Simulation summary

Formula & Symmetry & Method & Cell volume per atom [Å³ per atom] \\
\hline
BaRhAl2 & R-3m & PBEsol & 23.8 \\
LaInSi & No. 194 & PET-OMat-S (machine-learned potential) & 25.5 \\